Calculated properties

tetragonal germanium oxide, complex of interstitial H and Al replacing Ge, charge 0, C1 symmetry, local vibrational mode: the highest of 4, mainly a stretch of O-H / r2SCAN / change in harmonic wavenumber upon deuteration at the defect's H site -923.0 cm⁻¹ / ratio of harmonic wavenumbers before and after replacing the H atom in the defect with deuterium 1.374 / harmonic isotopic shift on replacing ¹⁶O with ¹⁸O at a site 0.98 Å from the defect's H -10.8 cm⁻¹
SiF4 on Si(111) whose top Si atoms each carry one Cl, coverage 0.87 × 10¹⁴ cm⁻², molecular state / r2SCAN+rVV10 / deformation energy of the surface 0.00 eV / adsorbate contribution to the deformation energy 0.00 eV / ΔE_int of the deformed adsorbate and slab -0.19 eV / E_ads,nl (nonlocal dispersion part of the adsorption energy) -0.13 eV / change in zero-point vibrational energy on adsorption 0.01 eV / highest harmonic vibrational frequency of the adsorbate 1025 cm⁻¹
alpha-Al2O3 (R-3c), Zn on Al's site next to interstitial H, net spin 1 μB at charge -1 and 0 μB at charge -2 / HISS (remark: one charge is never the lowest (negative U); the pair isn't bound at some charges; such values missed their lab check) / PL FWHM (0 K, electron capture, initial charge -1) 0.81 eV / free-to-bound emission linewidth at 0 K (hole capture in charge state -2) 0.80 eV
Ga vacancy near the Al2O3/GaN(0001) interface, Ga-face GaN(0001)/Al2O3, interface no. 1, 0.8 Å on the GaN side / HSE06 (remark: one site in one model; a metastable level; the defect moves or rebonds away from this site; includes a wider rearrangement of the stack; this method missed its lab check) / thermodynamic charge-state transition energy (+2/+1) from the valence band top of GaN 1.95 eV
Ti2AlC (P6_3/mmc, hexagonal), Ni diffusing by the vacancy mechanism, replacing aluminum, with an aluminum-site vacancy as its partner / optB86b-vdW on r2SCAN geometries (remark: not checked against measurements; a lower path may be missing; activation energies built on it missed their lab check) / in-plane migration barrier, (001) plane 0.84 eV / peak energy of the highest impurity–vacancy exchange step, measured from the most strongly bound impurity–vacancy pair 0.23 eV
amorphous gallium-zinc oxide (2:1 Ga:Zn), O atom (bonded to 3 Ga; 3.12 Å from the defect) at an O vacancy holding two H (charge 0; as two H on metals; the missing O was bonded to 2 Ga and 2 Zn; nearest metals Ga at 2.2 Å, Ga at 2.4 Å, Zn at 2.5 Å, Zn at 2.6 Å and Ga at 3.6 Å) / r2SCAN (remark: not checked against measurements; a learned potential made the glass; with the core hole its sign may differ) / initial-state O 1s core-level binding energy shift relative to the O average in the defect-free film 0.26 eV / initial-state contribution to the O 1s binding energy shift, referenced to the same atom with no defect present -0.15 eV
TiN(100) after 1.4 per nm² N-to-3 Cl replacements on the bare surface, recoil ejection of TiCl from the surface, single trajectory, E_recoil = 9.946 eV, TiCl with its bridging ligands kicked collectively along the outward normal, 4 Ti–N + 3 Cl–Ti bonds to the surface, Ti depth 2.53 Å below the top atom, cell area 0.71 nm², 0 K, leaving fragment = kicked atoms + ligands still attached − any lost / r2SCAN molecular dynamics / spin moment integrated in the departing fragment's atomic spheres at 12.54 fs 0.00 μ_B / spin moment integrated in the departing fragment's atomic spheres at 22.66 fs 1.16 μ_B / spin moment integrated in the departing fragment's atomic spheres at 36.06 fs 1.44 μ_B / spin moment integrated in the departing fragment's atomic spheres at 51.05 fs 1.58 μ_B / spin moment integrated in the departing fragment's atomic spheres at 66.98 fs 1.64 μ_B / spin moment integrated in the departing fragment's atomic spheres at 83.24 fs 1.46 μ_B
H-covered GaAs(110) at a coverage of 1.5 H atoms/nm², starting from the clean surface, simulation cell with a 1.35 nm² cross-section parallel to the surface / r2SCAN+rVV10 (remark: this method missed its lab check on level shifts) / vacuum-referenced VBM of the slab's upper half -5.14 eV / E_CBM − E_vac for the slab's top half -3.99 eV